Simulation summary

* W₇Ti (space group P4/mmm, #123): r²SCAN 298 K rms displacement ⟨u_c²⟩^(1/2) of titanium atoms 0.053 angstrom, Ti RMS displacement ⊥ c at 298 K 0.053 angstrom, 298 K rms displacement ⟨u_c²⟩^(1/2) of tungsten atoms 0.047 angstrom, W RMS displacement ⊥ c at 298 K 0.047 angstrom
* In₃AuCa₃Ge₂ (space group P6̄2m, #189): r²SCAN electron-phonon interaction constant λ_el-ph 0.17, partial λ of the lowest three phonon branches relative to λ_tot 18 %, superconducting critical temperature T_c 0.00 K, superconducting critical temperature T_c (anisotropic calculation) 0.00 K, electronic heat capacity coefficient renormalised by electron-phonon coupling 4.4 mJ/(K² mol of formula units), total DOS at the Fermi level (both spins) 0.18 per eV per atom
* MgZn4Se5 (space group P3m1), at 300 K: r²SCAN median MFP of heat-carrying phonons 84 nm, thermal-conductivity-weighted median phonon group velocity 2.1 km/s, τ_median of heat-conducting phonons 42 ps
* InAuS (space group P2₁/c, #14), n-type carriers: r2SCAN with spin–orbit coupling (remark: The undoped crystal's own electrons and holes change the coefficient by 10 μV/K or more up to 10¹⁸ per cm³ at 900 K, and the second set's often at heavier doping and lower temperature too. Those values hang on the gap, and on giving electrons and holes the same relaxation time. r2SCAN usually makes a gap too narrow. HSE06 gives these bands a gap of 1.37 eV) thermoelectric power at 600 K and a carrier density of 1e+18 cm⁻³ -626 μV K⁻¹, thermoelectric power at 600 K and a carrier density of 1e+19 cm⁻³ -428 μV K⁻¹, thermoelectric power at 600 K and a carrier density of 1e+20 cm⁻³ -233 μV K⁻¹, thermoelectric power at 600 K and a carrier density of 1e+21 cm⁻³ -81 μV K⁻¹